DFT results

Calculations on Li2Cu3Al in P63/mmc with r2SCAN yield a width of the hyperbolic range of photon energy of 0.00 eV, a chroma C* of 12, a lightness L* of 91, a redness a* of -2, a yellowness b* of 12 and a least plasma energy over polarisations of 4.69 eV. Calculations on 1T-SnSe₂ with full matrix elements in PBEsol, on HSE06's bands yield an electron mobility from full matrix elements of 180 cm²/(V s). Calculations on ordered Na₀.₅Li₀.₅BeAs in P4/nmm, no. 129 with r2SCAN yield a formation energy of -0.54 eV per atom. Calculations on Rb₄RuF₆ in R3̄c, no. 167 with r2SCAN yield a static dielectric constant of 6.1. Calculations on LuSc2Pt3 in Cmmm with r2SCAN yield a shear modulus of 46 GPa and a Young's modulus of 124 GPa. With r2SCAN, we obtain for Li₄Ti₃S₈ in R3̄m, no. 166 a volume of 17.1 Å³ per atom. Calculations on ZnGa2GeP4 in I-42m with evGW0 yield a calculated band gap of 2.25 eV. Calculations on MgZn3Sb4 in P21 (temperature: 900, bands: hse06, carriers: holes, doping: 19) with phonons at Γ and the response to a field (r²SCAN) yield a static permittivity, as AMSET was given it of 25.3 and a polar phonon's effective energy of 17 meV. With HSE06, we obtain for ordered CsRb₀.₅K₀.₅HfMoN₄ in P2₁, no. 4 a formation energy of -0.76 eV per atom. Calculations on TiCrTc2 in Fm-3m with r2SCAN yield a shear modulus of 121 GPa and a Young's modulus of 315 GPa. Calculations on MgZnSc3SbS8 in P21/m with G₀W₀@r²SCAN yield a complexity factor of the holes by G0W0 of 3.4, a hole mass by G0W0, in the lightest direction of 0.84 mₑ, a hole mass by G0W0, in the heaviest direction of 6.48 mₑ, an assured complexity factor of the holes by G0W0 of 3.4 and an assured density-of-states mass of the holes by G0W0 of 3.95 mₑ. Calculations on ordered Mg₂.₇₅Hg₀.₂₅As₂ in C2, no. 5 with r²SCAN+rVV10 yield a volume of 23.6 Å³ per atom. With r²SCAN+rVV10, we obtain for ordered In₀.₂₅Ga₀.₇₅Sb in P4̄3m, no. 215 a shear modulus of 30 GPa and a Young's modulus of 77 GPa. Calculations on TlScTi7O16 in P1 with r²SCANh yield a calculated band gap of 4.42 eV. With r²SCAN+U with independent particles and G0W0's gap, at long wavelengths, we obtain for CaYFeO4 in Cmc21 (gap: G0W0, wavelength: 193, thickness: 500) a long-wave refractive index by independent particles of 2.11 and a long-wave birefringence by independent particles of 0.054. Calculations on the (0001) face of jacutingaite (HgPt₂Se₃) with r²SCAN+rVV10 yield an ionization energy of 5.31 eV. Calculations on Tl₂Te in R3̄m, no. 166 with HSE06+D3 yield a density of 8.52 g/cm³ and an energy above competing phases of 51 meV/atom. With r²SCAN, at 300 K with vibrations, we obtain for Cu3In in P63/mmc a volume at 300 K with vibrations by r2SCAN of 14.08 Å³ per atom. With r²SCANh, we obtain for ZnAl2SnN4 in I-4 a calculated band gap of 2.97 eV. Calculations on Cs₂TlP₇ in Cc, no. 9 with r²SCAN+rVV10 yield a shear modulus of 5 GPa and a Young's modulus of 14 GPa. With r2SCAN, we obtain for Cs4HgGa12Sb6P4 in R-3 a formation energy of -0.36 eV per atom. Calculations on MgZrTe₂IBr in P3m1, no. 156 with r²SCAN+rVV10 yield a shear modulus of 14 GPa and a Young's modulus of 35 GPa. Calculations on OF₂ in Aea2, no. 41 with PBE0 yield a calculated least direct gap of 7.14 eV, a density of 1.46 g/cm³ and an energy above competing phases of 75 meV/atom. Calculations on PbBi₂S₄ in R3̄m, no. 166 with r²SCAN+rVV10 yield a shear modulus of 23 GPa and a Young's modulus of 58 GPa. Calculations on Mg₃Ta₃W₂Au₄ in P4/mmm, no. 123 (spin-orbit: if heavy) with the Boltzmann equation for a metal (on r²SCAN's electron-phonon coupling, with PBEsol's spin-orbit correction) yield a phonon-limited resistivity at 300 K in r2SCAN, with any correction for spin-orbit coupling of 25.14 μΩ cm, a phonon-limited resistivity at 300 K along the best direction of 18.42 μΩ cm, a ratio of the highest to the lowest resistivity by direction of 5.04, a mean free path of electrons at 300 K in r2SCAN, with any correction for spin-orbit coupling of 7.8 nm, a Drude lifetime of the electrons at 300 K in r2SCAN, with any correction for spin-orbit coupling of 9.5 fs and a resistivity at 300 K of a square wire 8 nm wide in r2SCAN, with any correction for spin-orbit coupling of 28.7 μΩ cm. With r2SCAN, we obtain for the (112̄0) face of wurtzite ZnSe in P6₃mc, no. 186 a surface energy of 0.37 J/m². Measurements on ZnSe (F-43m) find a surface energy of 0.6 J/m² ((110) face, fracture energy, fracture experiments). With r2SCAN, we obtain for the (110) surface of Mg2HgCdS4 in I-42m a surface energy of 0.51 J/m². With r2SCAN, we obtain for MoRe3Os4 in P-6m2 a formation energy of -0.05 eV per atom. Calculations on Pd₃B₂ in R3̄c, no. 167 with r2SCAN yield a shear modulus of 62 GPa and a Young's modulus of 166 GPa. With Meep, on r²SCAN+U with the gap of HSE06, we obtain for GaVO4 in P2/c a wire-grid extinction ratio at 248 nm of 27.6 dB and a wire-grid transmittance at 248 nm of 45 %. Calculations on MgZr(BO₃)₂ in R3̄, no. 148 with r²SCAN, Reuss's bound at 300 K yield a Reuss bulk modulus at 300 K by r2SCAN of 137.5 GPa. Calculations on Pt₂ZnAlGeSi in Pnma, no. 62 with r2SCAN yield a ratio of the second-greatest to the greatest of the three principal plasma energies of 0.85, a share of sunlight that a flat surface absorbs of 28 %, a transmittance of daylight through a film 10 nm thick of 53 %, a plasmonic quality −ε1/ε2 at 800 nm of 2.45, a reflectance at 800 nm of 86 % and a contrast of the reflectance between polarisations at 800 nm of 4 points.